the transition state of the gas-phase ligand exchange SiH2Br2 + SiH4 → SiH3Br + SiH3Br, singlet path by ωB97X-D3(BJ) → distance between the Si and Br atoms of the bond being broken 2.58 angstrom, bond order (Mayer) of the Si–Br bond undergoing cleavage 0.57, distance between the Si and H atoms of the bond being broken 1.64 angstrom, bond order (Mayer) of the Si–H bond undergoing cleavage 0.43, r_Si–H (forming bond) 1.58 angstrom, Mayer bond order between the bond-forming Si and H atoms 0.49
silicon (100) surface in the 2×1 reconstruction with one hydrogen atom bonded to each dimer atom, Cl atom (in Cl2OV; bonded to V; one of 2 alike) of the adsorbed product of the step Si-H* + VOCl3 → Si-VOCl2* + HCl, 0.85 nm⁻² coverage by HSE06 ΔSCF on r²SCAN+rVV10 geometries (remark: not checked against measurements; the product may have lower forms; less sure, as electrons probably drifted into a level that the hole pulls down) → ΔBE(Cl 2p3/2) vs. Cl bonded to V in VOCl3(g) -2.53 eV